Crystal; Symmetry; System; Theory; Remark; Principal ¹⁷O hyperfine value (smallest in size) [MHz]; Principal ¹⁷O hyperfine value (middle in size) [MHz]; Principal ¹⁷O hyperfine value (largest in size) [MHz]; Core-polarization part of the isotropic ¹⁷O hyperfine coupling [MHz]
rutile GeO2; -; point defect Al_{Ge}, charge 0, spin 1/2, about Cs symmetry, nucleus: O with 1 Al at 1.97 Å and 2 Ge at 1.98 to 2.02 Å, with the most spin; HSE06 hybrid DFT; -; 64.6; 66.8; -295; 103
monoclinic HfO2; -; V_{O}-In_{Hf}, charge 0, spin 1/2, on the O site with 3 Hf at a mean 2.08 Å, about C1 symmetry, nucleus: O with 3 Hf at 2.14 to 2.21 Å and 1 In at 2.19 Å, 2.19 Å from the atom with the most spin; HSE06 hybrid DFT; this charge is never the stable one; -28.4; -28.6; -44.9; 4.09
tetragonal O3SrTi; I4/mcm, No. 140; point defect Cu_{Ti}, charge -2, spin 1/2, about C1 symmetry, nucleus: O with 2 Ti at 1.93 to 2.03 Å and 2 Sr at 2.67 to 2.69 Å, 5.86 Å from the atom with the most spin; HSE06 hybrid DFT; some of the distortion may be the host's own; -2.19; -2.23; -3.78; 0.37
alpha-quartz O2Si; P3221, No. 154; point defect Cr_{Si}, charge -2, spin 2, about C2 symmetry, nucleus: O with 1 Si at 1.56 Å and 1 Cr at 1.98 Å, 1.98 Å from the atom with the most spin, mean of 2 alike; HSE06 hybrid DFT; -; 0.62; 2.27; 4.04; 0.96
alpha-Al2O3; R-3c; Fe on Al's site, charge +1, spin 1, about C1 symmetry, nucleus: O with 1 Fe at 1.87 Å and 3 Al at 1.88 to 2.03 Å, 1.87 Å from the atom with the most spin, the lower in isotropic coupling's size of 2 such; HSE06 hybrid DFT; -; -2.93; -7.55; 9.01; -0.16
zircon-type O4SiZr; -; point defect V_{Si}, charge -1, spin 1/2, about C1 symmetry, nucleus: O with 1 O at 1.31 Å, part of the defect and with the most spin; HSE06 hybrid DFT; the state is in doubt; 56.0; 58.2; -289; 96.2
monoclinic O2Zr; P21/c, No. 14; point defect Al_{Zr}, charge 0, spin 1/2, about C1 symmetry, nucleus: O with 1 Al at 1.86 Å and 2 Zr at 2.04 to 2.16 Å, 2.68 Å from the atom with the most spin; HSE06 hybrid DFT; a lower, rearranged state exists; -0.63; -0.70; -16.7; 4.23
beta-Ga2O3; C2/m; Al on Ga's site next to a vacancy of Ga, charge -1, spin 1, on the Ga site with 4 O at a mean 1.84 Å and the Ga site with 4 O at a mean 1.84 Å, about C2h symmetry, nucleus: O with 2 Ga at 1.97 Å, with the most spin, mean of 2 alike; HSE06 hybrid DFT; -; 43.2; 44.4; -159; 57.9